Q: What does r2SCAN ΔSCF on r2SCAN+rVV10 geometries give for an O atom (bonded to O and 2 Zn of the surface) of adsorbed atomic O on hydroxylated wurtzite ZnO(0001), with 5.6 bridging OH per nm² (coverage 0.92 per nm²) (remark: not checked against measurements; the slab has an unscreened polarization field; a bond of the surface opens; less sure, as electrons probably drifted into a level that the hole pulls down)?
A: The ΔBE(O 1s) vs. gas-phase H2O (reference O bonded to 2 H) is -5.15 eV and the core-hole screening part of the O 1s CLS relative to O coordinated to 2 H in an isolated H2O molecule is -3.94 eV.

Q: What does r2SCAN+rVV10 give for a single N adatom on bare CoSi2(111), ending in a Si-Co-Si trilayer (remark: this method missed its lab check on barriers)?
A: The ΔE_hop, easy direction is 0.692 eV.

Task: estimate the HISS result for a vacancy of Al in rhombohedral LaAlO3 (R-3c) (net spin 2 μB at charge +1 and 1 μB at charge 0, in a metastable form at charge 0) (remark: the same atoms are lower as another defect; this method missed its lab check).
Answer: (0/+1) defect level above the top of the valence band 1.19 eV and donor ionization energy (0/+1) 4.97 eV

Task: estimate the DD-r2SCAN result for the tungsten–hydrogen complex (W_Hf–H_i) in HfZrO4 (Pc, #7) (spin magnetic moments of 1 and 0 μB in charge states -2 and -3, respectively, metastable in charge state -3) (remark: the host also self-traps holes; such values missed their lab check).
Answer: Eem for hole capture at q = -3 (vertical, if radiative) 4.95 eV

Task: estimate the harmonic transition-state theory on r2SCAN+rVV10//rev-vdW-DF2 result for the reaction Ni(CH2CHCH2)2* → Ni(CH2CHCH2)(CH2CHCH)* + H* on Al/Ni-terminated NiAl(110) precovered with 22.4 Ni per nm² (0.94 nm² cell) (remark: the same calculation in rev-vdW-DF2 missed its lab check on clean surfaces' barriers; the surface itself rearranges; may include the slab's own magnetism; the layer rearranges into a higher form than its reference, and a lower one may exist; an adsorbed state may be short-lived; may be too fast, as any rise to the separated fragments isn't counted).
Answer: decadic logarithm of the forward rate coefficient in s⁻¹ at 200 °C 2.4, decadic logarithm of the forward rate coefficient in s⁻¹ at 300 °C 4.1 and decadic logarithm of the forward rate coefficient in s⁻¹ at 400 °C 5.2

Task: estimate the DD-RSH-CAM result for platinum replacing zinc in MgZnO2 (Pmc21, #26) (ordered alloy) (remark: spin-orbit coupling matters here, and is left out; less sure for a partly filled d or f shell; the host's gap may be too wide).
Answer: acceptor ionization energy (−1/0) 4.44 eV, (−1/0) defect level below the bottom of the conduction band 1.29 eV, (−2/−1) defect level above the top of the valence band 5.13 eV and (−2/−1) defect level below the bottom of the conduction band 0.60 eV

Task: estimate the binary-encounter-Bethe (BEB) theory on G0W0 levels//ωB97X-D3(BJ) result for gaseous Hf(OMe)4(PMe3) (name: tetramethoxo(trimethylphosphine)hafnium) (remark: not checked against measurements).
Answer: peak electron-impact total ionization cross section (TICS) 38.8 Å² and electron energy at the ionization cross section maximum 76 eV

Q: What does DD-PBE0 on HSE06 geometries give for the iron–zinc complex (Fe_Ga–Zn_Ga) in monoclinic Ga2O3 (charge 0, spin 2, on the Ga site with 4 O at a mean 1.84 Å and the Ga site with 6 O at a mean 2.00 Å, about C1 symmetry, nucleus: Zn with 4 O at 1.90 to 2.03 Å, part of the defect, 3.37 Å from the atom with the most spin) (remark: the isotropic part lacks core polarization)?
A: The ⁶⁷Zn isotropic hyperfine interaction A_iso is 1.60 MHz and the axial hyperfine parameter b(⁶⁷Zn) (where A∥ = a + 2b) is 0.24 MHz.

Q: What does RPBE//r2SCAN+rVV10 give for the reaction BCl3 → BCl2* + Cl* (dissociative adsorption) on clean (100) surface of TiN (lateral cell area of 1.16 nm²) (remark: not checked against measurements; its electronic state is in doubt)?
A: The adsorption energy of the reactant before it reacts (negative values mean binding) is -0.89 eV.

Q: What does RPBE on r2SCAN geometries give for Pt impurity in TiSi (Pnma, #62) (chemical-potential range limited by precipitation of the pure elements or by vacancies forming spontaneously, without other compounds as competing phases) (remark: the same calculation in r2SCAN missed its lab check)?
A: The equilibrium activation energy for diffusion by the Ti vacancy mechanism, relative to its most stable site (Ti-rich limit) is 8.58 eV and the equilibrium activation energy Q for diffusion via Ti vacancies in the Si-rich limit, measured from its lowest-energy site is 4.19 eV.

Task: estimate the r2SCAN+rVV10 result for a C atom (bonded to O and Mo, and to O of the surface) of intact adsorbed Mo(CO)6 on clean (001) face of HfO2 in the monoclinic phase (adsorbed at an areal density of 0.95/nm²) (remark: the surface is metastable, as it has a lower form; a bond of the surface opens).
Answer: C–O bond length 1.37 Å, C–Mo bond length 2.19 Å, C(adsorbate)-O(surface) bond distance 1.27 Å and height relative to the topmost heavy atom of the surface before adsorption 1.0 Å

Task: estimate the G0W0@ωB97X-D3(BJ)//ωB97X-D3(BJ) result for gaseous SbCl2(NiPr2) (name: dichloro(diisopropylamido)antimony) (remark: not checked against measurements).
Answer: IE of occupied level 20, numbered from the top with degenerate levels merged 22.6 eV, IE of occupied level 21, numbered from the top with degenerate levels merged 23.5 eV, IE of occupied level 22, numbered from the top with degenerate levels merged 24.2 eV, IE of occupied level 23, numbered from the top with degenerate levels merged 25.0 eV, IE of occupied level 24, numbered from the top with degenerate levels merged 25.2 eV and IE of occupied level 25, numbered from the top with degenerate levels merged 28.0 eV

Q: What does PBE0-D3(BJ) on r2SCAN+rVV10 geometries give for the reaction Si-Si + NH3 → Si-NH2 + H-Si of one molecule with one Si-Si bond in amorphous SiOₓ with x = 1.75 (modelled as Si40O70) (at one 2.32 Å bond picked as typical, with the attacked Si bonded to 3 O and 1 Si, and the leaving Si to 2 O and 2 Si at angles of 106°, 106° and 117° to the bond) (remark: the glass is a bond-switching model; the search may have missed a lower form)?
A: The calculated gamma-point energy gap of the simulation cell at the TS geometry is 4.25 eV.

Q: What does r2SCAN meta-GGA give for Lu-doped tetragonal (P42/nmc) Hf0.5Zr0.5O2 with Lu on 6.25% of cation sites and compensating vacancies on 1.56% of O sites (Hf15Zr15Lu2O63 SQS supercell, one configuration, matched to the polar phase's (001) plane at 0% biaxial strain, own lowest-energy orientation) (remark: the same calculation in r2SCAN+rVV10 missed its lab check; the tetragonal cell is distorted, and is tetragonal only on average)?
A: The relative energy with respect to the ferroelectric Pca2_1 film is 34.6 meV per formula unit.

Task: estimate the DD-PBE0 on HSE06 geometries result for Al on Sn's site next to Al on Sn's site in rutile SnO2 (P42/mnm) (charge -1, spin 1/2, about Cs symmetry, nucleus: Al with 6 O at 1.87 to 2.16 Å, part of the defect, 2.16 Å from the atom with the most spin).
Answer: quadrupole coupling constant CQ(²⁷Al) -3.91 MHz and atomic spin population (Voronoi partitioning) -0.007 electrons

Q: What does HSE06-D3(BJ)//r2SCAN+rVV10 with a ωB97M-V cluster correction give for the etch step (*N)2(*NH)Si(OH) + HF(g) + NH3(g) → (*N)2(*NH)SiF + H2O(g) + NH3(g) (HF replacing OH, with NH3 as the proton's relay) on β-Si3N4(0001) with 6.0 OH and 6.0 NH per nm² (1.50 nm² cell) (remark: r2SCAN+rVV10 missed its lab check on barriers; a higher saddle may lie on the way; a lower path may exist; a proton is already shared or passed in the adsorbed state; the saddle covers only a later part of the step; the surface is metastable, as it has a lower form)?
A: The intrinsic activation barrier (referenced to the adsorbed reactants) is 1.46 eV.

Q: What does DFT-LDA give for perovskite SrHfO3 with 4 Sn for Hf in 8 formula units (one quasi-random cell, stress-free, space group P-1, pseudocubic axes a ≤ b ≤ c) (remark: the same calculation in r2SCAN+rVV10 missed its lab check)?
A: The soft-mode frequency ωs in the a direction is 140 cm-1, the soft-mode frequency (E ∥ b) is 147 cm-1, the c-axis soft-mode frequency is 226 cm-1, the proportion of the ionic dielectric response along a arising from the soft phonon is 0.18, the soft-mode dielectric strength normalised to the sum over all polar phonons (E ∥ b) is 0.14 and the relative weight of the soft mode in the phonon part of the permittivity (E ∥ c) is 0.19.

Q: What does rev-vdW-DF2//r2SCAN+rVV10 give for the removal of one surface atom as Mo(g) on H-covered Mo(100) at a coverage of 7.6 H atoms/nm², starting from the clean surface (A = 0.79 nm² per surface cell) (remark: not checked against measurements; an upper bound; r2SCAN+rVV10's magnetism here may be an artefact)?
A: The lowest removal energy found among the sites, with any ligands supplied by the surface is 7.09 eV.

Q: What does LAK on r2SCAN geometries give for a Zn atom (bonded to 5 O; 3.60 Å from the defect) at an O vacancy holding two H (charge 0; as two H on metals; the missing O was bonded to 1 In and 2 Zn; nearest metals Zn at 1.9 Å, In at 2.1 Å, Zn at 2.1 Å, Zn at 2.8 Å and Zn at 3.0 Å) in non-crystalline In–Ga–Zn oxide with [In]:[Ga]:[Zn] = 5:1:6 (remark: such values missed their lab check; a learned potential made the glass; includes a lasting rearrangement of the glass)?
A: The C_Q(⁶⁷Zn) is 13.1 MHz.

Q: What does TASK give for interstitial-type O defect near the boundary of non-crystalline HfO2 on non-crystalline In3GaZn2O8 (in amorphous HfO2, 5.1 Å away from interface 1, relaxed coordination 2 × Hf + 1 × O in charge state 0 and 3 × Hf in charge state -2) (remark: one site in one model; includes a wider rearrangement of the stack; the same calculation in HSE06 missed its lab check)?
A: The effective correlation energy U (negative for negative-U behavior), charge state -1 is 0.05 eV.

Task: estimate the RPBE + transition-state theory with a kT/h prefactor result for dangling bond on a silicon atom with two Si and one O nearest neighbors, in the vicinity of the HfSiO4/Si(001) interface (0.6 Å into the Si from interface 2, the lower (001) face of Si against HfSiO4, total charge 0, reaction: Si-Cl + H2O → Si-OH + HCl) (remark: one path at one site in one model; more than one step, with one saddle converged; not checked against measurements).
Answer: base-10 logarithm of the zero-point-corrected forward rate in s⁻¹ at 125 °C -5.7 and base-10 logarithm of the zero-point-corrected forward rate in s⁻¹ at 400 °C 2.1

Q: What does HISS give for zinc replacing titanium in tetragonal SrTiO3 (total magnetic moment 1 μB for q = -1 and 0 μB for q = -2) (remark: one charge is never the lowest (negative U); depends on the cell's size; may include a distortion of the host itself; such barriers missed their lab check, and real ones can be far lower)?
A: The height of the crossing point above the initial-state minimum in the configuration coordinate diagram, electron capture at q = -1 is 0.78 eV and the classical barrier for hole capture at charge state -2 (configuration-coordinate diagram) is 0.09 eV.

Task: estimate the HSE06 (partly with r2SCAN force constants) + T-matrix result for a zinc interstitial defect in diamond cubic Si (Fd-3m, #227) (zero net charge) (remark: not checked against measurements; from a small supercell, whose images affect the defect strongly).
Answer: lowest frequency of resonant phonon scattering, identified from phase shifts, sharp or broad 2.8 THz

Q: What does ωB97M-V/SMD//B3LYP-D4 give for the first transition state in the aqueous cleavage of the Si-Sb bond of SiH2(OH)-SbH2 (a cluster model of antimony-doped silicon) by acid hydrolysis with H3O⁺ (3 further explicit waters, etchant at 1 mol/L, associative path; at this point: 2 H transfers)?
A: The WBI(Si–Sb_leaving) is 0.89, the IAO charge on the central Si atom is 0.94 e and the IAO partial charge of the leaving antimony atom is 0.56 e.

Task: estimate the RPBE//r2SCAN+rVV10 result for the etch step (*O)SiF3 + HCl(g) → *OH + SiClF3(g) (HCl breaking the last Si-O back bond; once the site has reacted with 2 HF) on α-cristobalite SiO2(101) with 4.9 NH2 per nm² (1.63 nm² slab model) (remark: not checked against measurements; a proton is already shared or passed in the adsorbed state; the surface is metastable, as it has a lower form).
Answer: ΔE_ads prior to reaction (< 0 when bound) -0.39 eV

Q: What does r2SCAN meta-GGA give for tellurium replacing oxygen in bixbyite In2O3 (total magnetic moment 0 μB for q = +2 and 1 μB for q = +1) (remark: one charge is never the lowest (negative U); such energies were too low in their lab check)?
A: The vertical defect-to-conduction-band transition energy, initial charge +1 is 1.21 eV.

Task: estimate the HSE06 hybrid DFT result for silver replacing aluminum in α-AlF3 (remark: this charge state isn't settled).
Answer: minimum Ag–F interatomic distance in charge state +2 1.87 Å, magnitude of the Ag displacement from its lattice site for defect charge +2 0.00 Å, minimum Ag–F interatomic distance in charge state +1 1.89 Å, magnitude of the Ag displacement from its lattice site for defect charge +1 0.00 Å, minimum Ag–F interatomic distance in charge state 0 2.00 Å and magnitude of the Ag displacement from its lattice site for defect charge 0 0.00 Å

Q: What does r2SCAN on r2SCAN+rVV10 geometries give for the reaction Si-H + NH3 → Si-NH2 + H2 of one molecule with one Si-H bond in silicon-rich amorphous SiN:H containing 13 at.% hydrogen (modeled as Si52N56H16) (minimum over the sampled bonds of this type) (remark: the same calculation in r2SCAN+rVV10 missed its lab check on reaction energies; the glass is a bond-switching model)?
A: The E_products − E_reactants (free molecule and empty glass as reactants, byproduct removed to the gas phase) is -0.69 eV.

Q: What does HSE06 on r2SCAN geometries give for an O atom (bonded to 1 Ga and 2 Zn; 3.22 Å from the defect) at interstitial H (charge +1; as a hydroxyl; nearest metals Zn at 2.3 Å, Zn at 2.4 Å, Zn at 2.4 Å, Ga at 2.6 Å and Zn at 3.1 Å) in amorphous gallium-zinc oxide (1:5 Ga:Zn) (remark: such values missed their lab check; a learned potential made the glass; includes a lasting rearrangement of the glass)?
A: The electric quadrupole coupling constant C_Q of the O-17 nucleus is 4.34 MHz.

Q: What does HSE06 hybrid DFT give for a Ga dangling bond (backed by three N) with Zn in place of the Ga near the interface of Al2SiO5 on GaN(0001) (0.8 Å into the GaN from interface 1, the Ga face, (0001), of GaN against Al2SiO5) (remark: one site in one model; a hybrid's energy for a metal is a doubtful reference; not checked against measurements)?
A: The passivation reaction energy (negative if exothermic) exchanging atoms with hcp Zn and α-Ga (Fermi level at mid-gap of GaN) is 0.54 eV.

Q: What does HSE06 (partly with r2SCAN force constants) + T-matrix give for a chlorine interstitial defect in cubic BAs (charge state +1) (remark: not checked against measurements; from a small supercell, whose images affect the defect strongly; rough, as an atom is too loosely held to be harmonic)?
A: The lowest frequency of resonant phonon scattering, identified from phase shifts, sharp or broad is 1.9 THz.

Task: estimate the r2SCAN meta-GGA result for an unsaturated bond on a Ga atom bonded to three N atoms, close to the interface of Si3N4 on the polar faces of Al0.25Ga0.75N (0.6 Å into the Al0.25Ga0.75N from interface 1, the metal face, (0001), of Al0.25Ga0.75N against Si3N4, total charge 0, reaction: Ga• + H2 → Ga-H + H) (remark: one path at one site in one model; an end point may not be fully relaxed; not checked against measurements).
Answer: energy of the separated products relative to the separated reactants 1.13 eV